Calculated properties

## Al2VO(BO3)2 (space group R32)
r2SCAN+U results
remark: without LO-TO splitting
highest phonon wavenumber at q = 0 (without LO–TO splitting): 1296 cm-1

## Cu3V4S8 (space group Cm)
r2SCAN results
remark: has imaginary modes; without LO-TO splitting
highest phonon wavenumber at q = 0 (without LO–TO splitting): 396 cm-1